Calculated properties

Crystal & Space group & Functional & Remark & Ratio of bulk modulus to shear modulus & Longitudinal wave speed cL [km/s] & Shear wave velocity [km/s] & vm [km/s] & Debye temperature [K] & Minimum lattice thermal conductivity κ_min [W/(m·K)] \\
\hline
AgRh(SO4)2 & C2/m & r2SCAN & - & 2.09 & 4.59 & 2.48 & 2.77 & 356 & 0.99 \\
ScIn₂VO₆ & R3 & r2SCAN+U & - & 3.43 & 6.63 & 3.04 & 3.43 & 448 & 1.4 \\
Ta₂Pd₃ & I4/mmm & r2SCAN & metallic, and in good metals electrons carry most of the heat & 2.83 & 4.61 & 2.26 & 2.54 & 301 & 0.80 \\
SrAg₂InF₈ & P1̄ & r2SCAN & - & 2.98 & 3.98 & 1.91 & 2.15 & 265 & 0.74 \\
Ta₃Nb₂Ir & Cmmm & r2SCAN & metallic, and in good metals electrons carry most of the heat & 2.48 & 4.83 & 2.48 & 2.77 & 320 & 0.82 \\
orthorhombic CrI₂ & - & r2SCAN+U+rVV10 & - & 1.74 & 2.48 & 1.41 & 1.57 & 145 & 0.28 \\
La₇NiPt₄ & Cm & r2SCAN & metallic, and in good metals electrons carry most of the heat & 3.92 & 2.93 & 1.28 & 1.44 & 140 & 0.32 \\
Co₅Al & P6̄2m & r2SCAN & metallic, and in good metals electrons carry most of the heat & 2.56 & 6.19 & 3.14 & 3.52 & 470 & 1.4 \\
tremolite Ca₂Mg₅Si₈O₂₂(OH)₂ & - & r2SCAN & - & 1.43 & 7.48 & 4.50 & 4.98 & 665 & 1.8 \\
BaTeS3 & Pna21 & r2SCAN+rVV10 & - & 2.01 & 3.42 & 1.87 & 2.08 & 203 & 0.43 \\
ScGeO & P4/nmm & r2SCAN & metallic, and in good metals electrons carry most of the heat & 2.12 & 6.10 & 3.28 & 3.67 & 437 & 1.1 \\
CuMoO₃F₂ & P2₁/m & r2SCAN & - & 1.84 & 5.39 & 3.03 & 3.37 & 430 & 1.2 \\
TbAu₃Al₇ & R3̄c & r2SCAN & metallic, and in good metals electrons carry most of the heat & 1.62 & 5.12 & 2.98 & 3.31 & 377 & 0.90 \\
CoFe(PO₄)₂ & P1 & r2SCAN+U & - & 3.58 & 7.23 & 3.26 & 3.68 & 482 & 1.5 \\
Tm₅Ru₂ & C2/c & r2SCAN & metallic, and in good metals electrons carry most of the heat & 2.32 & 3.28 & 1.72 & 1.92 & 197 & 0.45 \\
Ca₂AgSi₃ & Fddd & r2SCAN & metallic, and in good metals electrons carry most of the heat & 1.39 & 6.15 & 3.73 & 4.12 & 441 & 0.98 \\
TbCu₄Au & F4̄3m & r2SCAN & metallic, and in good metals electrons carry most of the heat & 3.04 & 4.08 & 1.95 & 2.20 & 267 & 0.74 \\
PtO₂N₂ & R3̄m & r2SCAN+rVV10 & - & 2.09 & 3.49 & 1.88 & 2.10 & 264 & 0.72 \\
La₂Zn₇Sn & P4̄m2 & r2SCAN & metallic, and in good metals electrons carry most of the heat & 1.81 & 4.29 & 2.42 & 2.69 & 295 & 0.69 \\
SrZnAl₂ & Cmcm & r2SCAN & metallic, and in good metals electrons carry most of the heat & 1.49 & 4.93 & 2.94 & 3.25 & 342 & 0.75 \\
YPSe₂S₂ & P1̄ & r2SCAN+rVV10 & - & 1.94 & 3.30 & 1.82 & 2.03 & 207 & 0.45 \\
Sr₂Ge₂Bi & P4/mbm & r2SCAN+rVV10 & metallic, and in good metals electrons carry most of the heat & 1.61 & 3.72 & 2.17 & 2.40 & 234 & 0.48 \\
Au₃Sb₂F₁₈ & P2₁/c & r2SCAN+rVV10 & - & 2.71 & 2.68 & 1.33 & 1.50 & 185 & 0.51 \\
Nb₃GaSi & Cmmm & r2SCAN & metallic, and in good metals electrons carry most of the heat & 1.65 & 6.71 & 3.89 & 4.31 & 506 & 1.3 \\
Mg5Ag4Zn2 & P-1 & r2SCAN & metallic, and in good metals electrons carry most of the heat & 2.63 & 4.16 & 2.09 & 2.35 & 268 & 0.68 \\
K₆Na₃GaSb₄ & P6₃/mmc & r2SCAN+rVV10 & - & 1.60 & 3.43 & 2.00 & 2.22 & 206 & 0.40 \\
LiFe(SeO₄)₂ & C2/m & r2SCAN+U & - & 1.24 & 4.73 & 2.95 & 3.25 & 420 & 1.1 \\
InTi4Se8 & R-3m & r2SCAN+rVV10 & metallic, and in good metals electrons carry most of the heat & 1.20 & 3.72 & 2.34 & 2.57 & 266 & 0.56 \\
NiPd₃Ge₄ & Pm & r2SCAN & metallic, and in good metals electrons carry most of the heat & 2.53 & 4.87 & 2.48 & 2.78 & 332 & 0.88 \\
TlSnPS4 & Pna21 & r2SCAN+rVV10 & - & 1.97 & 2.94 & 1.62 & 1.80 & 184 & 0.41 \\
LaIr₂GaSn & P4/nmm & r2SCAN & metallic, and in good metals electrons carry most of the heat & 4.70 & 3.94 & 1.60 & 1.81 & 197 & 0.53 \\
Y4TeSe2S & P2/m & r2SCAN & metallic, and in good metals electrons carry most of the heat & 2.15 & 4.74 & 2.54 & 2.83 & 290 & 0.64 \\